First-principles data

formula & space group & functional & result \\
\hline
Al2CoCrO6 & Cm & DFT-PBE & volumetric mass density 4.36 g/cm3; E_compound − E_competing phases 80 meV per atom; E_coh per atom 5.64 eV/atom \\
Be3CuNa2P3 & P6_3mc & r²SCAN+rVV10 & net spin moment 0.0 μB per atom \\